Calculated properties

formula, system, functional, remark, lower bound on log10 S at 150 °C (S being the uptake rate on H-terminated SiGe divided by that on SiO2), lower bound on log10 S at 250 °C (S being the uptake rate on H-terminated SiGe divided by that on SiO2), lower bound on log10 S at 350 °C (S being the uptake rate on H-terminated SiGe divided by that on SiO2), upper limit of log10(uptake rate on H-terminated SiGe / uptake rate on SiO2) at 150 °C, upper limit of log10(uptake rate on H-terminated SiGe / uptake rate on SiO2) at 250 °C, upper limit of log10(uptake rate on H-terminated SiGe / uptake rate on SiO2) at 350 °C
Si0.5Ge0.5(100)-(2×1):H with one H bonded to each dimer atom versus amorphous SiO2 with 4.1 OH per square nanometre, "initial uptake of RuO4 with no inhibitor, precursor gas at 10 Pa", transition-state theory on optB88-vdW//r2SCAN+rVV10 (no better than guessing on published processes), "r2SCAN+rVV10 missed its lab check on sticking probabilities; first steps on ideal surfaces, not a film's selectivity; one patch of a glass that a learned potential made; the limits are for a further step that takes 1 s or no time; the slab has a lower form; this approach missed its lab check on selectivity", 10.1, 9.0, 8.1, 22.2, 21.0, 20.1